First-principles data

crystal  space group  theory  E_form [eV per atom]
Mn2Zr2Ge2C  I4/mmm, tetragonal  r2SCAN  -0.62
Co2La2GeSi  P4mm, tetragonal  r2SCAN  -0.61
K3TiO4F3  Cmcm, orthorhombic  r2SCAN  -2.46
Hg2IBr  I4mm, tetragonal  r2SCAN+rVV10  -0.39
TbNd3K4Se8  R-3m, rhombohedral  r2SCAN+rVV10  -2.04
PtTa2Ti  P4_2/mmc, tetragonal  r2SCAN  -0.57
Co2TeO6  P4_2/mnm, tetragonal  r2SCAN+U  -1.18
AuAgPd6  P4/mmm, tetragonal  r2SCAN  -0.04
SnAu3Ba6  P2_1/m, monoclinic  r2SCAN  -0.65
AlGaRhCo  F-43m, cubic  r2SCAN  -0.64
Ni3Li3IO8  R-3m, rhombohedral  r2SCAN+U  -1.34
GaGd2Ge  Amm2, orthorhombic  r2SCAN  -0.88
GaCrNb6  Pm-3, cubic  r2SCAN  -0.11
InAuZrMg  Pmmm, orthorhombic  r2SCAN  -0.43
Sc8NSe3S3  R-3m, rhombohedral  r2SCAN  -1.81
Ba2TaSe2S2  I4/mmm  r2SCAN+rVV10  -1.90
C15H13ClN2O2  P-1, triclinic  r2SCAN+rVV10  -0.10
Pt2Y3La2  C2/m, monoclinic  r2SCAN  -0.81
C14H24N2O16S2  P-1  r2SCAN+rVV10  -0.69
AmAuKSe3  Cmcm, orthorhombic  r2SCAN+rVV10  -1.17
Ru2Nb2SbAs  Pm, monoclinic  r2SCAN  -0.55
SiTeCl  C2/m, monoclinic  r2SCAN+rVV10  -0.64
Mg2La4Ca  R-3m, rhombohedral  r2SCAN  -0.03
C13H13N3O3  P-1, triclinic  r2SCAN+rVV10  -0.10